Simulation summary

Task: estimate the TASK result for oxygen interstitial near the interface between monoclinic HfO2(001) and amorphous SiO2 (0.1 Å into the monoclinic HfO2 from interface 1, bonded to 1 O at charge +2, bonded to 2 Si at charge -2) (remark: one site in one model; shallow levels aren't counted; includes a wider rearrangement of the stack; the defect moves or rebonds away from this site; its depth differs with its charge).
Answer: stable charge with the Fermi level at the VBM of monoclinic HfO2 2 e and stable charge with the Fermi level at the CBM of monoclinic HfO2 -2 e